First-principles data

NaBaHgBi (F-43m), ε_biax = +1.5% in the (111) plane, all other strains zero by DFT (PBEsol) -> energy relative to the unstrained structure 2.317 meV per atom, average in-plane stress (σ_xx + σ_yy)/2 (tensile > 0) 0.865 GPa
CF2OS (P21/c), -2.25% (010) biaxial strain by r2SCAN+D3(BJ) -> energy relative to the unstrained structure 1.215 meV per atom, average in-plane stress (σ_xx + σ_yy)/2 (tensile > 0) -0.615 GPa
Ti3Mo5 (P4/mmm), +2.4% biaxial strain in the (110) plane by DFT (r2SCAN) (remark: doubtful) -> energy relative to the unstrained structure 12.49 meV per atom
SiTe (Cmc21), +0.75% uniaxial strain along [001] by rev-vdW-DF2 -> energy relative to the unstrained structure 0.324 meV per atom, tension-positive uniaxial stress 0.654 GPa
ordered In0.2Ga0.8P0.6Sb0.4 (Imm2), -0.8% [001] uniaxial strain by SevenNet-0 (machine-learned potential) -> energy relative to the unstrained structure 0.240 meV per atom, tension-positive uniaxial stress -0.385 GPa
ordered HgSe0.8Te0.2 (P3m1), -1% [0001] uniaxial strain by BEEF-vdW -> energy relative to the unstrained structure 0.497 meV per atom, tension-positive uniaxial stress -0.475 GPa
Cu3PSe4 (Pmn21), -3% biaxial strain in the (001) plane, other dimensions held by DFT (PBEsol) -> energy relative to the unstrained structure 20.95 meV per atom, average in-plane stress (σ_xx + σ_yy)/2 (tensile > 0) -5.831 GPa
α-Zn3P2, -3% (001) biaxial strain by PET-OMAD-S+D3(BJ) (machine-learned potential) -> energy relative to the unstrained structure 11.19 meV per atom, average in-plane stress (σ_xx + σ_yy)/2 (tensile > 0) -3.555 GPa
CoPdAu2Sn4 (C2/m), -1.6% (100) biaxial strain by SevenNet-l3i5 (machine-learned potential) -> energy relative to the unstrained structure 4.336 meV per atom, average in-plane stress (σ_xx + σ_yy)/2 (tensile > 0) -2.018 GPa
HfSiSe (P4/nmm), -1% biaxial strain in the (100) plane by DFT (PBEsol) -> energy relative to the unstrained structure 2.366 meV per atom, average in-plane stress (σ_xx + σ_yy)/2 (tensile > 0) -2.414 GPa
AuCu (Pm-3m), -1.2% (001) biaxial strain by CHGNet 0.3.0 (machine-learned potential) -> energy relative to the unstrained structure -0.087 meV per atom, average in-plane stress (σ_xx + σ_yy)/2 (tensile > 0) 0.138 GPa
Mo4GaTe4Se4 (F-43m), +0.75% biaxial strain in the (001) plane by PET-OMat-S (machine-learned potential) -> energy relative to the unstrained structure 1.020 meV per atom, average in-plane stress (σ_xx + σ_yy)/2 (tensile > 0) 0.865 GPa